Ba4ZnAu (space group P4/mmm) / MACE-MPA-0 (machine-learned potential) / bulk modulus K: 22 GPa